Mo(110) under 1.5% of biaxial compression | r2SCAN+rVV10 | d-band centre of top-layer Mo with respect to E_F -0.24 eV